PBEsol+DMFT gives MoGe2 (space group Pnma) a largest lasting moment of a d shell in the paramagnet of 0.086 μB, a largest instantaneous moment of a d shell of 1.720 μB and a mass enhancement of the quasiparticles of 1.095.